BaCa3Zn4Ge4 (space group C2/m), -2.4% uniaxial strain along [001] / PET-OMAD-S (machine-learned potential) / strain energy Es 4.884 meV/atom / uniaxial tensile stress (negative in compression) -2.827 GPa
MgCdS2 (space group R3m), +1.5% biaxial strain in the (0001) plane / GGA-PBEsol / strain energy Es 3.225 meV/atom / direction-averaged in-plane stress σip (positive for tension) 1.485 GPa
Ba2CrSbO6 (space group Fm-3m, No. 225) / HSE / volume 13.0 Å3/atom
YGe2NbO8 (space group I-4, No. 82) / GGA-PBEsol (remark: doubtful) / harmonic mean of the directional hole effective masses 1.597 m₀